When MnY2BaO5 [Immm] is calculated with GGA-PBEsol, the DOS within ~0.2 eV of EF is 0.218 states/eV per atom, the spin polarisation of the electronic states near the Fermi level is -46.01 % and the maximum local spin moment is 3.709 Bohr magnetons.

When Ga2La [P6/mmm] (+0.5% biaxial strain in the (0001) plane) is calculated with r²SCAN, the DOS within ~0.2 eV of EF is 0.454 states/eV per atom, the mean carrier speed at the Fermi energy is 5.226 10⁵ m/s, the energy relative to the unstrained structure is 0.702 meV/atom and the half-trace of the in-plane stress tensor (compression negative) is 0.906 GPa.

When SnCdS2 [P4mm] is calculated with rev-vdW-DF2 (remark: doubtful), the DOS within ~0.2 eV of EF is 0.134 states/eV per atom.

When GaZn2Mn3 [P4/mmm] is calculated with revPBE, the DOS within ~0.2 eV of EF is 0.664 states/eV per atom, the spin polarisation of the electronic states near the Fermi level is -46.04 % and the maximum local spin moment is 3.060 Bohr magnetons.